* Y on W's site in amorphous Ni55W45, mean over sites: r2SCAN (remark: not checked against measurements; a learned potential made the glass; only 1 site gave a value; sites were chosen for an easy hop of the host's atom) Eb(solute–V_W), neighbouring pair, positive for attraction 0.98 eV
* In on W's site in amorphous W64B20N16, mean over sites: r2SCAN (remark: not checked against measurements; a learned potential made the glass; only 1 site gave a value; sites were chosen for an easy hop of the host's atom) Eb(solute–V_W), neighbouring pair, positive for attraction 0.92 eV, energy barrier for hopping into an adjacent W vacancy 0.23 eV, activation energy offset from tungsten self-diffusion by vacancy hopping (migration energy difference minus vacancy binding energy) -1.70 eV